{"compound": "CaIn2S4", "space_group": "Cccm, orthorhombic", "system": "Ni atom occupying an In lattice site", "method": "r²SCAN with HSE06 band edges", "unpaired-electron count n_unp at a net charge of 0": 3, "unpaired-electron count n_unp at a net charge of -1": 2, "unpaired-electron count n_unp at a net charge of -2": 1}
{"compound": "Sr2InNbO6", "space_group": "P21/c", "system": "In vacancy", "method": "r²SCAN with HSE06 band edges", "remark": "further charges may be stable", "unpaired-electron count n_unp at a net charge of +3": 0.00, "unpaired-electron count n_unp at a net charge of +2": 1, "unpaired-electron count n_unp at a net charge of +1": 0.00, "unpaired-electron count n_unp at a net charge of -3": 0.00}